Calculated properties

1. thorium thallium indium fluoride ThTlInF6 [P-6]: DFT-r2SCAN (remark: doubtful: the cell and its end members may not have kept one structure) mixing energy relative to ThTl2F6 and ThIn2F6 in the P-62m structure -0.334 meV/atom